Calculated properties

According to DFT-r2SCAN, CaNi3Si2 (C2/m) has an ε2^inter(0.5 eV) of 95, an ε2^inter(0.75 eV) of 51, an ε2^inter(1 eV) of 30, an ε2^inter(1.25 eV) of 23, an ε2^inter(1.5 eV) of 22 and an ε2^inter(2 eV) of 13.

At the DFT-r2SCAN level, Sr2Pt6SiAs (R-3m) shows a Pt 5d orbital occupancy per atom of 9.1, a platinum 5d band centre (filled states only, Fermi level at zero) of -3.33 eV, a Si 3p orbital occupancy per atom of 2.9, a silicon 3p band centre (filled states only, Fermi level at zero) of -4.54 eV, an As 4s orbital occupancy per atom of 1.5 and an arsenic 4s band centre (filled states only, Fermi level at zero) of -13.02 eV.